{"formula": "isolated slab with 8 metal-atom layers built from bulk ferroelectric Pca21 HfO2 in the (011) orientation", "case": "polar axis along c, 1 H2O adsorbed on each surface per 37 Å² cell", "xc": "r2SCAN+rVV10", "remark": "not checked against measurements", "⟨M–O⟩ bond length of 2-coordinated O at the negative polar (P⁻) termination [angstrom]": 2.02, "mean Bader charge on O atoms coordinated to 2 cations on the negatively poled surface [e]": -1.27, "⟨M–O⟩ bond length of 3-coordinated O at the negative polar (P⁻) termination [angstrom]": 2.08, "mean Bader charge on O atoms coordinated to 3 cations on the negatively poled surface [e]": -1.29, "d_avg(OH–cation) for 1-coordinate OH at the negative polar surface [angstrom]": 1.95, "mean atoms-in-molecules (AIM) charge of OH linked to 1 cation on the negatively poled face [e]": -0.63}
{"formula": "freestanding (001)-oriented monoclinic ZrO2 (P21/c) thin film with a thickness of 6 cation layers", "case": "adsorbate-free", "xc": "r2SCAN+rVV10", "remark": "not checked against measurements", "⟨d_M–O⟩ for surface μ_2-O [angstrom]": 2.04, "average Bader charge on surface O atoms bonded to 2 cations [e]": -1.28, "⟨d_M–O⟩ for surface μ_3-O [angstrom]": 2.07, "average Bader charge on surface O atoms bonded to 3 cations [e]": -1.29, "⟨d_M–O⟩ for surface μ_4-O [angstrom]": 2.26, "average Bader charge on surface O atoms bonded to 4 cations [e]": -1.37}